Computed values

compound & symmetry & system & theory & remark & result \\
\hline
monoclinic HfO2 & P21/c & Si on Hf's site next to W on Hf's site, in its lowest form at each charge & HSE06 & not checked against measurements & relaxation volume at charge +1, Fermi level at the top of the valence band -5.6 Å^3; relaxation volume ΔV$_{rel}$ of the +1 charge state, Fermi energy at the conduction band edge -5.5 Å^3 \\
H at the Σ27 (115)[1-10] symmetric tilt grain boundary of fcc Cu & - & interstitial, 3.01 solute atoms per nm² & PBEsol + Landauer transport & the same calculation in r2SCAN missed its lab check on pure metals' clean boundaries; may depend on the cell's size; may not be converged & impurity-induced excess boundary resistance (resistance × area) 0.095 fΩ m²; area-specific resistance 0.217 fΩ m²; ⟨R⟩, average electron reflection probability 19.7 %; areal Landauer conductance 0.9088 ×10¹⁵ S/m² \\